Calculated properties

1. Ba5SrTi4O14 [#38]: r2SCAN longest Ba bond length in the first coordination shell 2.864 Å
2. KBiN2 [Fd-3m]: r2SCAN+rVV10 cell volume per atom 26.4 Å^3/atom
3. InGa3As2Sb2 [#25]: PBE0-1/3 theoretical band gap Eg 1.27 eV
4. Ni2AgRu4 [Imm2]: PET-OMat-S (machine-learned potential) (remark: without LO-TO splitting) highest phonon wavenumber at q = 0 (without LO–TO splitting) 260 cm⁻¹
5. NaPuCO5 [P63/mmc]: PBEsol maximum site-projected spin moment 2.360 Bohr magnetons
6. Sr2CaBr6 [C2/m]: rMGGAC theoretical band gap Eg 5.60 eV
7. La3Ni2S6 [I4/mmm], -1.2% biaxial strain in the (001) plane: HSE06 cell volume per atom 21.6 Å^3/atom
8. InAl3B2N6 [#156], at 10 GPa: GLLB-SC direction-averaged hole mass mh (harmonic mean) 1.115 mₑ
9. Mo2S2SeTe, sheet, +1.6% biaxial strain in its plane: r2SCAN+rVV10 electron effective mass 0.48 mₑ
10. Ag3Pd3InSb [Imm2], +2.4% biaxial strain in the (010) plane, other dimensions held: r2SCAN ⟨dNN⟩ 2.796 Å, min. Pd–1NN distance 2.743 Å, longest Pd bond length in the first coordination shell 3.439 Å
11. AuPF6 [#225], on the lattice of AuAsF6: HSE06 theoretical band gap Eg 3.47 eV
12. MnRuZnGa [#216], spins parallel: BEEF-vdW theoretical band gap Eg 0.00 eV